Relaxed structures from a DFT study of these cases:
- C on O's site with added H near the interface of amorphous Al2O3 on amorphous InGa3Zn2O8
- C on O's site near the interface of amorphous Al2O3 on amorphous InGa3Zn2O8

They can include metastable forms and reference structures, such as a clean host or a free molecule. Learned potentials proposed many of the starting structures, and made any amorphous part.

A periodic cell (Al52CGa30HIn10O157Zn20, charge -1), relaxed in r2SCAN:
271
Lattice="11 0 0 0 11 0 0 0 25.3497" pbc="T T T"
Ga 8.424 3.83 0.143
O 0.351 9.868 0.245
O 7.904 9.348 0.26
In 2.599 3.906 0.417
Zn 7.659 0.357 0.674
Zn 3.661 0.647 0.693
O 5.73 7.154 0.818
Ga 9.659 9.053 0.884
Ga 5.612 5.215 1.025
O 8.992 5.394 1.065
Ga 3.468 7.331 1.088
O 5.84 3.206 1.219
O 3.75 5.463 1.182
In 0.017 6.14 1.196
O 1.545 7.687 1.209
O 9.165 2.7 1.423
Zn 0.119 2.838 1.624
O 0.5 0.944 1.701
O 3.09 2.295 1.683
O 3.4 10.034 1.719
Zn 1.535 9.689 1.859
O 9.107 10.521 2.083
O 6.43 0.434 2.174
O 0.848 4.479 2.328
O 9.926 7.75 2.287
Zn 8.343 6.38 2.632
Ga 6.116 2.154 2.666
O 6.047 5.472 2.906
O 3.988 7.778 2.884
Ga 10.427 0.329 3.088
Zn 8.976 3.502 3.102
O 7.336 7.924 3.215
In 7.414 9.973 3.35
Ga 5.675 7.25 3.434
Ga 2.931 2.031 3.473
Ga 3.906 9.795 3.474
O 0.49 9.792 3.558
O 7.418 2.561 3.913
O 1.117 6.764 3.941
Ga 10.803 8.038 3.909
O 4.752 2.573 3.963
O 9.028 5.148 4.008
O 2.948 0.341 4.08
O 10.081 1.816 4.135
Zn 4.827 4.624 4.094
Ga 1.345 4.864 4.089
O 5.557 9.845 4.292
O 1.812 2.968 4.539
Zn 2.9 7.183 4.688
O 3.155 5.221 4.81
O 8.686 10.67 4.887
Ga 8.34 1.482 5.145
Zn 1.733 10.332 5.125
O 3.191 8.999 5.162
O 5.252 7.245 5.324
O 10.021 7.944 5.532
Ga 5.516 2.49 5.713
Zn 10.965 2.744 5.669
O 6.025 4.325 5.791
O 0.547 4.67 5.817
In 8.091 4.731 5.767
Ga 5.166 9.056 5.962
O 6.793 1.345 6.309
O 8.978 2.807 6.345
O 0.514 10.289 6.542
In 2.478 3.965 6.628
Zn 10.728 6.299 6.563
In 8.978 9.418 6.606
O 4.047 2.477 6.814
Zn 5.089 6.001 6.761
O 6.921 9.131 6.875
O 9.023 5.745 7.231
O 4.676 10.356 7.213
O 1.066 2.358 7.322
O 1.405 7.039 7.278
Ga 0.827 8.717 7.57
Zn 1.491 0.468 7.77
O 3.678 5.154 7.864
Ga 6.453 10.559 7.997
O 8.471 0.012 8.18
In 7.878 2.247 8.169
O 6.211 6.035 8.298
O 10.104 8.668 8.261
Ga 4.383 1.833 8.507
O 4.183 7.988 8.571
O 6.091 1.263 8.828
Zn 2.74 6.69 8.801
O 1.881 9.58 8.76
Ga 3.793 9.766 8.821
Zn 8.093 5.665 8.873
O 3.134 0.635 8.994
Ga 0.254 2.663 8.998
O 9.54 3.146 9.115
Ga 5.302 4.691 9.297
O 7.098 3.885 9.447
O 0.11 0.815 9.49
O 1.406 3.889 9.697
O 5.766 9.864 9.714
Ga 9.43 0.04 9.839
O 4.274 3.174 9.778
In 5.872 7.693 9.806
O 7.951 7.444 9.862
Ga 9.74 7.982 9.906
Zn 1.649 10.834 10.347
O 4.753 5.942 10.521
O 10.089 6.293 10.479
O 1.875 6.985 10.544
O 8.169 1.108 10.665
Zn 6.293 0.453 10.82
Ga 2.747 3.159 10.808
O 9.989 9.59 10.915
In 8.669 3.169 11.037
In 0.774 5.34 11.224
O 2.975 9.695 11.247
O 2.057 1.544 11.415
Zn 8.357 6.675 11.776
Ga 2.338 8.103 11.923
O 4.998 1.205 12.041
O 10.642 3.184 11.955
O 2.568 4.376 12.138
O 6.295 7.421 12.059
O 8.374 4.838 12.19
Ga 5.062 6.011 12.319
Zn 3.417 0.202 12.433
Ga 0.713 1.51 12.739
Ga 10.047 9.47 12.913
O 7.592 2.437 13.026
O 3.637 7.253 12.989
O 8.679 8.176 12.982
O 0.686 8.314 13.023
O 10.045 0.657 13.059
H 8.152 1.643 13.097
Ga 5.647 2.484 13.18
O 0.202 5.557 13.301
C 5.65 4.43 13.419
O 1.744 0.036 13.467
Ga 6.874 8.462 13.501
Al 10.758 3.901 13.601
O 6.631 10.25 13.595
Zn 3.636 4.225 13.7
Al 7.797 4.27 13.736
O 0.989 2.729 14.098
Al 0.5 6.996 14.248
O 9.347 3.693 14.635
O 9.818 9.894 14.748
O 7.646 5.707 14.774
Al 3.66 7.477 14.808
Ga 9.701 0.71 14.945
O 5.458 1.608 14.929
O 5.816 7.58 14.906
O 3.345 9.305 15.002
Al 6.431 0.073 15.104
Al 1.963 10.456 15.094
Al 5.845 5.6 15.221
O 1.959 6.781 15.161
O 4.066 5.775 15.251
O 3.133 3.457 15.517
O 10.313 7.195 15.517
O 8.007 0.59 15.793
Al 1.459 2.523 15.849
Al 2.437 5.194 15.925
Al 8.678 6.555 15.941
O 2.315 0.944 15.996
Al 4.724 2.79 16.104
O 0.806 9.588 16.133
O 10.606 1.819 16.175
O 0.777 4.265 16.181
O 8.266 8.292 16.159
Al 10.048 8.87 16.173
O 5.782 9.892 16.267
O 5.859 4.13 16.383
Al 9.834 3.553 16.461
Al 6.533 8.212 16.621
Al 4.131 9.463 16.598
O 9.048 5.146 16.978
O 4.158 7.771 16.996
O 8.124 2.897 17.082
O 6.839 6.382 17.111
Al 7.319 4.472 17.346
Al 8.003 1.225 17.477
O 4.402 1.988 17.611
O 2.647 5.374 17.651
O 3.062 10.249 17.658
O 1.653 2.527 17.809
Al 1.346 9.621 17.815
Al 2.793 1.06 17.892
O 10.274 9.071 18.12
Al 1.22 4.342 18.246
Al 3.033 7.027 18.154
O 6.578 0.59 18.286
O 10.389 3.449 18.28
O 1.541 7.963 18.3
O 6.822 8.579 18.37
O 9.409 0.75 18.463
Al 0.005 1.769 18.484
O 0.993 0.177 18.596
O 0.181 5.741 18.617
Al 9.519 5.063 18.949
Al 7.313 6.899 18.867
Al 10.853 7.432 18.977
O 7.561 4.81 19.083
O 9.06 6.899 19.069
Al 5.233 1.586 19.174
Al 6.456 10.072 19.347
Al 9.534 10.206 19.348
O 3.526 0.966 19.651
O 4.842 9.363 19.737
O 3.599 6.824 19.792
O 1.986 4.238 20.012
O 6.044 2.946 20.098
O 6.082 6.497 20.094
O 0.556 1.87 20.239
O 8.03 9.979 20.213
Al 1.064 0.143 20.48
Al 6.26 4.745 20.495
O 5.851 0.499 20.604
O 2.216 9.753 20.595
O 9.852 4.719 20.676
O 0.265 7.514 20.699
Al 5.01 7.84 20.696
Al 3.888 10.511 20.677
Al 3.034 5.482 20.766
O 10.517 10.317 20.783
Al 1.429 3.023 21.178
Al 6.658 1.866 21.439
O 4.472 4.627 21.379
Al 0.145 5.811 21.514
Al 1.843 8.135 21.532
O 6.327 8.545 21.745
O 8.345 2.328 21.931
O 1.903 6.239 21.886
O 3.681 8.178 21.935
Al 7.705 9.531 21.907
O 7.282 4.88 22.03
Al 8.961 4.195 22.123
O 2.802 2.434 22.22
O 1.12 0.38 22.288
O 0.56 3.981 22.343
O 4.052 10.929 22.482
Al 4.234 3.4 22.636
Al 10.737 10.144 22.595
O 9.212 9.026 22.725
O 5.73 2.472 22.823
O 9.91 6.002 22.788
O 7.234 0.056 22.877
Al 2.608 0.816 23.031
O 0.946 8.806 23.041
Al 8.554 1.339 23.419
Al 6.678 5.755 23.459
O 5.109 6.381 23.512
Al 9.358 7.442 23.546
Al 4.326 7.906 23.521
Al 5.505 10.784 23.544
O 10.052 0.454 23.873
O 9.393 3.699 23.874
Al 0.158 3.94 24.016
O 7.694 7.091 24.062
O 5.473 9.141 24.227
O 4.139 3.487 24.403
O 2.236 0.516 24.692
O 3.012 7.994 24.693
O 7.613 1.931 24.818
Al 5.795 2.616 24.752
O 6.736 4.542 24.813
Al 1.194 8.36 24.777
O 5.219 0.88 24.899
O 0.668 2.568 25.016
O 1.028 5.133 24.972
O 10.393 7.675 24.975
Al 6.691 8.172 25.093
Al 0.517 0.723 25.186

A periodic cell (Al52CGa30HIn10O157Zn20, charge -1), relaxed in r2SCAN:
271
Lattice="11 0 0 0 11 0 0 0 25.3497" pbc="T T T"
Ga 8.371 3.881 0.237
O 7.871 9.353 0.247
O 0.3 9.889 0.298
In 2.528 3.875 0.442
Zn 7.564 0.318 0.709
Zn 3.629 0.638 0.694
O 5.627 7.17 0.779
Ga 9.594 9.065 0.938
Ga 5.547 5.216 0.992
Ga 3.432 7.316 1.051
O 5.794 3.173 1.224
O 3.687 5.444 1.179
O 8.944 5.438 1.175
O 1.509 7.702 1.224
In 10.976 6.164 1.256
O 8.981 2.792 1.621
O 3.005 2.26 1.686
Zn 10.927 2.855 1.701
O 0.369 0.973 1.773
O 3.311 10.067 1.753
Zn 1.455 9.678 1.919
O 8.989 10.527 2.142
O 6.272 0.327 2.175
O 0.776 4.451 2.343
O 9.86 7.765 2.336
Ga 6.016 2.065 2.636
O 5.986 5.47 2.845
Zn 8.296 6.353 2.795
O 3.918 7.779 2.837
Ga 10.294 0.347 3.158
O 7.257 7.945 3.156
Zn 8.685 3.594 3.309
Ga 5.612 7.246 3.39
Ga 2.808 1.976 3.467
Ga 3.849 9.81 3.489
In 7.283 9.974 3.452
O 0.377 9.797 3.61
O 4.632 2.498 3.892
O 0.959 6.703 3.916
O 7.252 2.39 3.974
Zn 4.756 4.538 3.959
Ga 10.702 8.039 3.969
O 2.851 0.304 4.137
Ga 1.268 4.79 4.099
O 9.96 1.812 4.269
O 8.7 5.171 4.323
Zn 2.794 7.116 4.439
O 5.433 9.731 4.409
O 1.73 2.917 4.571
O 3.091 5.179 4.716
O 8.623 10.627 4.943
O 2.996 8.9 5.11
O 5.162 7.176 5.228
Zn 1.607 10.304 5.152
Ga 8.269 1.456 5.253
Ga 5.458 2.386 5.604
O 9.953 7.917 5.611
O 5.88 4.206 5.671
Zn 10.713 2.826 5.803
O 0.487 4.646 5.833
Ga 4.71 8.839 6.039
O 6.632 1.105 6.199
In 7.792 4.925 6.23
O 8.749 2.807 6.519
Zn 4.787 5.813 6.487
In 2.385 3.828 6.6
Zn 10.701 6.271 6.594
In 9.019 9.449 6.673
O 0.486 10.25 6.655
O 4.002 2.402 6.757
O 4.57 10.421 7.058
O 6.981 9.038 7.17
O 0.907 2.315 7.346
O 1.306 7.053 7.371
O 9.151 5.688 7.514
Ga 6.364 10.748 7.541
O 6.287 5.933 7.739
Ga 0.807 8.721 7.74
Zn 1.527 0.481 7.761
O 3.561 5.099 7.777
O 4.213 8.006 7.889
O 8.636 0.123 8.07
Ga 4.422 1.867 8.462
In 7.977 2.175 8.48
O 10.072 8.842 8.473
Zn 2.806 6.71 8.685
Ga 3.864 9.763 8.724
O 6.098 1.165 8.776
O 2.001 9.551 8.823
O 3.132 0.702 8.941
In 6.154 7.746 8.884
Ga 0.272 2.616 9.096
Ga 5.47 4.774 9.06
O 7.132 3.94 9.214
Zn 8.798 5.06 9.3
O 9.591 3.125 9.521
O 0.181 0.771 9.621
O 1.491 3.874 9.573
O 5.544 9.71 9.628
O 4.432 3.265 9.655
Ga 9.536 10.829 9.731
Ga 9.585 7.864 9.959
O 7.819 7.388 10.055
O 4.956 6.176 10.157
O 10.125 6.165 10.304
Zn 1.82 10.928 10.378
O 1.941 7.059 10.451
O 8.217 0.912 10.577
Zn 6.287 0.228 10.692
Ga 2.896 3.26 10.651
O 9.94 9.454 10.987
In 0.857 5.37 11.118
O 2.995 9.752 11.335
O 2.316 1.68 11.425
In 9.068 2.554 11.656
O 2.825 4.657 11.838
Zn 7.934 6.389 11.776
Ga 4.62 5.765 11.949
Ga 2.346 8.145 11.889
O 5.217 1.099 12.022
O 0.038 3.397 11.974
O 8.468 4.597 12.135
Zn 3.611 0.207 12.474
O 6.222 6.843 12.678
Ga 1.006 1.644 12.764
O 3.585 7.237 12.947
O 8.612 7.931 12.941
Ga 10.011 9.131 12.853
O 10.211 1.165 12.972
Ga 5.874 2.439 13.124
O 0.748 8.33 13.051
C 5.348 4.287 13.153
O 0.502 5.681 13.259
O 7.75 2.405 13.424
O 1.892 0.145 13.482
Ga 6.893 8.428 13.526
Zn 3.455 3.812 13.625
Al 0.115 4.056 13.642
O 6.679 10.2 13.595
Al 8.092 4.147 13.787
O 1.463 2.943 14.052
Al 5.869 5.874 14.305
Al 0.654 7.043 14.318
O 9.817 10.018 14.469
O 9.673 3.905 14.607
Ga 9.621 0.887 14.729
O 7.598 5.551 14.783
Al 3.745 7.511 14.78
O 5.522 1.579 14.953
O 5.822 7.697 14.953
O 3.354 9.312 15.034
Al 6.506 0.058 15.1
Al 2 10.513 15.1
O 4.29 5.821 15.249
O 2.095 6.815 15.26
O 10.307 7.282 15.417
O 3.255 3.493 15.676
O 8.099 0.535 15.813
Al 1.554 2.573 15.906
Al 8.648 6.59 15.915
O 2.372 0.983 16.017
O 10.684 1.915 15.971
Al 2.653 5.226 15.952
O 8.243 8.364 16.032
Al 9.988 8.992 15.982
Al 4.755 2.659 16.144
O 0.729 9.692 16.058
O 0.906 4.321 16.197
O 5.797 9.95 16.303
Al 9.957 3.626 16.429
H 5.205 4.886 16.509
Al 6.504 8.222 16.649
Al 4.152 9.501 16.631
O 5.756 4.09 16.686
O 8.154 2.966 16.911
O 9.147 5.207 16.939
O 7.014 6.443 17.149
O 4.295 7.831 17.1
Al 7.404 4.569 17.303
Al 8.06 1.3 17.44
O 4.413 1.886 17.648
O 3.003 10.236 17.644
O 2.766 5.424 17.688
O 1.679 2.55 17.847
Al 1.253 9.65 17.771
Al 2.79 1.036 17.948
O 10.306 9.133 18.104
Al 1.304 4.398 18.246
Al 3.086 7.103 18.184
O 1.557 7.996 18.244
O 6.657 0.668 18.308
O 10.412 3.475 18.251
O 6.906 8.641 18.372
O 9.458 0.831 18.451
O 1.009 0.217 18.609
Al 0.042 1.827 18.557
O 0.234 5.765 18.613
Al 7.393 6.97 18.882
Al 9.569 5.087 18.959
Al 10.896 7.465 18.96
O 7.647 4.795 19.068
O 9.127 6.93 19.101
Al 5.258 1.596 19.212
Al 6.499 10.127 19.343
Al 9.559 10.265 19.336
O 3.526 0.963 19.7
O 4.883 9.397 19.739
O 3.606 6.873 19.834
O 1.99 4.276 20.047
O 6.115 6.511 20.048
O 6.064 2.974 20.116
O 8.062 10.041 20.222
O 0.573 1.902 20.282
Al 1.09 0.162 20.499
Al 6.314 4.766 20.471
O 5.882 0.529 20.623
O 2.223 9.76 20.611
O 9.894 4.738 20.688
O 0.317 7.537 20.686
Al 5.046 7.861 20.695
Al 3.89 10.501 20.704
Al 3.052 5.515 20.797
O 10.534 10.347 20.783
Al 1.419 3.07 21.227
O 4.487 4.649 21.388
Al 6.676 1.906 21.468
Al 0.157 5.858 21.526
Al 1.859 8.162 21.553
O 6.374 8.541 21.728
O 1.916 6.258 21.929
O 3.706 8.228 21.941
Al 7.721 9.563 21.904
O 8.358 2.358 21.991
O 7.3 4.908 22.03
Al 8.994 4.247 22.161
O 1.126 0.394 22.3
O 2.792 2.473 22.252
O 0.514 3.984 22.404
O 4.042 10.961 22.499
Al 10.738 10.172 22.604
Al 4.233 3.435 22.659
O 9.214 9.053 22.733
O 5.729 2.5 22.85
O 9.898 6.052 22.775
O 7.225 0.068 22.896
Al 2.597 0.85 23.058
O 0.931 8.826 23.061
Al 8.533 1.336 23.463
Al 6.667 5.761 23.461
O 5.093 6.384 23.492
Al 4.302 7.905 23.534
Al 5.494 10.79 23.547
Al 9.335 7.473 23.567
O 10.047 0.472 23.891
O 9.341 3.8 23.961
Al 0.109 3.969 24.08
O 7.675 7.093 24.083
O 5.452 9.144 24.214
O 4.109 3.492 24.43
O 2.182 0.563 24.715
O 2.968 7.998 24.685
Al 5.771 2.611 24.771
O 6.697 4.561 24.842
Al 1.145 8.377 24.804
O 5.195 0.874 24.908
O 7.604 1.919 24.872
O 0.988 5.162 25.018
O 10.353 7.696 25.008
O 0.569 2.594 25.1
Al 6.657 8.175 25.1
Al 0.466 0.745 25.243

A periodic cell (Al52CGa30HIn10O157Zn20, charge -1), relaxed in r2SCAN:
271
Lattice="11 0 0 0 11 0 0 0 25.3497" pbc="T T T"
Ga 8.367 3.876 0.231
O 7.867 9.349 0.262
O 0.311 9.89 0.302
In 2.533 3.876 0.427
Zn 7.555 0.324 0.688
Zn 3.636 0.612 0.686
O 5.629 7.163 0.775
Ga 9.604 9.068 0.931
Ga 5.546 5.209 1.004
O 8.949 5.438 1.149
Ga 3.45 7.319 1.057
O 5.795 3.164 1.222
O 3.687 5.442 1.171
In 10.975 6.17 1.222
O 1.517 7.698 1.218
O 8.984 2.777 1.604
O 3.012 2.249 1.66
Zn 10.928 2.864 1.678
O 3.333 10.025 1.736
O 0.382 0.984 1.777
Zn 1.471 9.661 1.923
O 9.01 10.531 2.136
O 6.273 0.324 2.158
O 0.769 4.467 2.313
O 9.865 7.767 2.327
Ga 6 2.057 2.64
Zn 8.302 6.319 2.775
O 5.977 5.451 2.861
O 3.939 7.755 2.857
Ga 10.312 0.351 3.16
O 7.276 7.905 3.188
Zn 8.694 3.513 3.32
Ga 2.8 1.971 3.44
Ga 5.625 7.22 3.44
In 7.306 9.95 3.395
Ga 3.879 9.771 3.481
O 0.397 9.804 3.613
O 4.616 2.499 3.891
O 0.969 6.73 3.931
O 7.228 2.358 3.993
Zn 4.745 4.535 3.99
Ga 10.703 8.054 3.962
O 2.902 0.294 4.096
Ga 1.243 4.809 4.065
O 9.909 1.79 4.283
O 8.689 5.12 4.29
O 5.478 9.7 4.38
O 1.699 2.909 4.528
Zn 2.805 7.12 4.492
O 3.06 5.173 4.696
O 8.587 10.586 4.948
O 3.078 8.893 5.135
Zn 1.69 10.291 5.135
Ga 8.204 1.397 5.289
O 5.191 7.129 5.286
Ga 5.412 2.342 5.616
O 9.945 7.931 5.607
O 5.829 4.175 5.707
Zn 10.664 2.831 5.783
O 0.428 4.649 5.776
Ga 4.882 8.855 6.047
O 6.567 1.063 6.232
In 7.752 4.863 6.167
O 8.702 2.766 6.538
In 2.347 3.84 6.529
Zn 4.755 5.813 6.601
Zn 10.654 6.256 6.581
In 8.827 9.339 6.64
O 0.577 10.322 6.629
O 3.929 2.375 6.741
O 6.791 8.968 7.082
O 4.528 10.387 7.097
O 0.877 2.373 7.331
O 9.068 5.674 7.446
O 1.203 7.084 7.399
Zn 1.544 0.557 7.719
Ga 0.776 8.79 7.68
Ga 6.327 10.714 7.693
O 3.409 5.108 7.754
O 6.218 5.836 7.875
O 8.428 0.042 8.053
O 4.173 7.94 8.054
Ga 4.351 1.864 8.447
O 10.027 8.962 8.418
In 7.935 2.189 8.508
Zn 2.675 6.68 8.705
Ga 3.813 9.711 8.738
O 6.033 1.243 8.808
O 3.072 0.68 8.941
O 1.952 9.442 8.908
Ga 0.229 2.62 9.072
In 6.055 7.675 9.057
Ga 5.496 4.711 9.231
Zn 8.665 5.178 9.272
O 7.135 3.896 9.428
O 0.13 0.756 9.534
O 9.572 3.163 9.498
O 5.603 9.783 9.561
O 4.341 3.255 9.671
O 1.437 3.853 9.664
Ga 9.492 10.812 9.659
O 7.909 7.288 9.874
Ga 9.624 7.92 9.887
O 10.183 6.223 10.127
O 4.972 6.094 10.319
Zn 1.747 10.85 10.359
O 8.206 0.926 10.526
O 2.054 6.779 10.615
Zn 6.266 0.297 10.726
Ga 2.821 3.147 10.666
O 9.95 9.471 10.961
In 0.634 5.281 11.163
O 3.016 9.697 11.306
O 2.231 1.594 11.419
In 9.04 2.588 11.617
H 3.025 5.329 11.593
Zn 8.11 6.547 11.795
Ga 2.413 8.075 11.898
O 5.147 1.192 12.021
O 10.984 3.382 12.008
O 2.777 4.472 12.005
O 8.574 4.731 12.091
Ga 5.2 6.085 12.184
O 6.39 7.456 12.155
Zn 3.585 0.18 12.456
Ga 0.96 1.583 12.8
O 10.162 1.102 12.942
Ga 10.09 9.212 12.857
O 3.69 7.215 12.961
O 8.758 7.967 13.035
O 0.789 8.306 13.012
Ga 5.869 2.5 13.139
O 7.731 2.461 13.29
C 5.706 4.49 13.293
O 0.448 5.641 13.291
O 1.873 0.08 13.469
Ga 6.979 8.448 13.579
O 6.72 10.224 13.613
Al 0.038 4.014 13.716
Al 7.961 4.265 13.683
Zn 3.79 4.215 13.77
O 1.315 2.846 14.084
Al 0.633 7.046 14.298
O 9.89 10.039 14.512
O 9.554 3.837 14.611
Ga 9.634 0.898 14.74
O 7.721 5.705 14.735
Al 3.764 7.495 14.784
O 5.519 1.625 14.915
O 5.844 7.583 14.93
O 3.394 9.315 15.006
Al 6.502 0.1 15.087
Al 5.917 5.594 15.105
Al 2.032 10.5 15.099
O 4.139 5.787 15.234
O 2.064 6.849 15.241
O 10.36 7.296 15.472
O 3.252 3.497 15.575
O 8.09 0.573 15.796
Al 1.558 2.561 15.87
Al 8.724 6.61 15.913
O 2.394 0.98 16.004
O 10.671 1.887 16.037
Al 2.544 5.231 15.96
O 8.286 8.385 16.036
Al 10.046 9.007 16.023
Al 4.83 2.795 16.111
O 0.874 4.319 16.132
O 0.791 9.681 16.078
O 5.949 4.169 16.324
O 5.817 9.932 16.263
Al 9.921 3.599 16.428
Al 6.564 8.247 16.614
Al 4.174 9.483 16.609
O 8.203 2.937 17.023
O 9.136 5.197 16.951
O 4.25 7.801 17.042
O 6.977 6.445 17.088
Al 7.402 4.524 17.297
Al 8.073 1.267 17.451
O 4.471 2.015 17.62
O 3.065 10.261 17.636
O 2.711 5.407 17.689
O 1.705 2.564 17.809
Al 1.321 9.663 17.777
Al 2.849 1.081 17.895
O 10.311 9.134 18.085
Al 3.076 7.079 18.166
O 6.65 0.638 18.287
O 10.458 3.489 18.252
Al 1.276 4.381 18.276
O 1.571 8.008 18.26
O 6.888 8.625 18.354
O 9.468 0.806 18.457
Al 0.057 1.81 18.505
O 1.034 0.219 18.594
O 0.23 5.781 18.613
Al 9.564 5.106 18.931
Al 7.366 6.939 18.854
Al 10.892 7.482 18.942
O 7.608 4.842 19.049
O 9.11 6.944 19.056
Al 5.291 1.618 19.181
Al 6.497 10.111 19.334
Al 9.563 10.246 19.332
O 3.576 0.989 19.641
O 4.881 9.396 19.734
O 3.607 6.863 19.816
O 6.091 2.984 20.106
O 1.979 4.269 20.05
O 6.11 6.526 20.061
O 0.579 1.9 20.247
O 8.062 10.018 20.21
Al 1.082 0.167 20.482
Al 6.301 4.778 20.48
O 5.894 0.536 20.609
O 2.239 9.787 20.6
O 9.869 4.762 20.665
O 0.301 7.561 20.674
Al 5.034 7.867 20.695
Al 3.908 10.538 20.672
Al 3.043 5.514 20.786
O 10.536 10.34 20.776
Al 1.403 3.059 21.22
O 4.482 4.645 21.375
Al 6.684 1.91 21.46
Al 0.138 5.877 21.497
Al 1.856 8.174 21.54
O 6.352 8.564 21.737
O 1.895 6.257 21.904
O 3.692 8.211 21.936
Al 7.718 9.562 21.898
O 8.367 2.358 21.983
O 7.302 4.907 22.03
O 2.785 2.473 22.243
Al 9.003 4.248 22.152
O 1.117 0.408 22.286
O 0.47 3.961 22.382
O 4.045 10.968 22.477
Al 4.231 3.429 22.647
Al 10.738 10.176 22.598
O 9.213 9.054 22.727
O 5.731 2.501 22.837
O 9.897 6.056 22.765
O 7.23 0.07 22.888
Al 2.594 0.846 23.045
O 0.938 8.837 23.054
Al 8.538 1.338 23.456
Al 6.67 5.757 23.463
O 5.097 6.383 23.479
Al 4.304 7.902 23.526
Al 5.495 10.785 23.53
Al 9.334 7.475 23.559
O 10.047 0.468 23.891
O 9.337 3.801 23.957
Al 0.105 3.961 24.067
O 7.676 7.095 24.08
O 5.449 9.145 24.214
O 4.11 3.488 24.416
O 2.186 0.551 24.704
O 2.975 7.995 24.682
Al 5.768 2.61 24.764
O 6.693 4.559 24.844
Al 1.159 8.383 24.797
O 5.196 0.87 24.893
O 7.602 1.922 24.859
O 0.993 5.155 24.992
O 10.36 7.704 24.996
O 0.572 2.587 25.087
Al 6.654 8.173 25.098
Al 0.474 0.742 25.242
